Calculated properties

HfZrTiN3 (P2/m), neutral Zr-on-Ti antisite (site 2 of 2), 24-atom cell, from the pure elements by r²SCAN → E_f -0.04 eV
NiCu2Al (I-4m2), neutral Al-on-Ni antisite, 32-atom cell, from the pure elements by r2SCAN+rVV10 → E_f 0.41 eV
monoclinic Ag2P2O7 (C2/m), neutral vacant oxygen site (site 2 of 3), 33-atom cell, from the pure elements by r²SCAN → E_f 2.87 eV
orthorhombic ordered Sn0.75Ge0.25O2 (Immm), neutral germanium antisite on the tin site (site 1 of 2), 24-atom cell, from the pure elements by PBEsol → E_f 0.46 eV
trigonal Ga5AlP3As3 (P3m1), neutral vacant arsenic site (site 2 of 3), 36-atom cell, from the pure elements by HSE06 (remark: doubtful: it includes the strain energy of another functional's geometry) → E_f 3.75 eV
rhombohedral ordered InP0.875Sb0.125 (R3m), neutral antimony antisite on the phosphorus site (site 6 of 7), 48-atom cell, from the pure elements by LDA (remark: doubtful: it includes the strain energy of another functional's geometry) → E_f 0.19 eV
rhombohedral Ag-Cu-Al compound Ag2Cu3Al2 (R3m), neutral vacant silver site (next to 9 Ag and 3 Cu), 28-atom cell, from the pure elements by r²SCAN → E_f 0.73 eV
orthorhombic ordered CdS0.5Se0.5 (Pmmn), neutral sulfur antisite on the selenium site, 32-atom cell, from the pure elements by LDA (remark: doubtful: it includes the strain energy of another functional's geometry) → E_f -0.16 eV